Nb2MoRh [Fm-3m, No. 225] by DFT-r2SCAN -> density of electronic states g(E) within roughly 0.2 eV on either side of the Fermi level 1.023 states/eV per atom, average electron speed at the Fermi level 3.615 10⁵ m/s, direction-averaged ω_p 5.428 eV, direction-averaged ρλ 7.675 10⁻¹⁶ Ω m²
La2PtCu [Amm2] by DFT-r2SCAN -> density of electronic states g(E) within roughly 0.2 eV on either side of the Fermi level 0.904 states/eV per atom, average electron speed at the Fermi level 3.957 10⁵ m/s